Calculated properties

transition-state theory on ωB97M-V//r²SCAN+rVV10 gives the reaction O-H* + CoCp(CO)2 → O-Co(CO)2* + CpH (CoCp(CO)2 = dicarbonyl(cyclopentadienyl)cobalt) on a-HfO2 (6.7 OH/nm²) (1.19 nm² supercell, gas pressure 10 Pa) (remark: r2SCAN+rVV10 missed its lab check on sticking probabilities; one patch of a glass that a learned potential made; other bonds change too; the saddle may be that of another motion; with estimated vibrations) a log10 of the rate constant of the reaction from the adsorbed state in s⁻¹ (250 °C) of -7.0.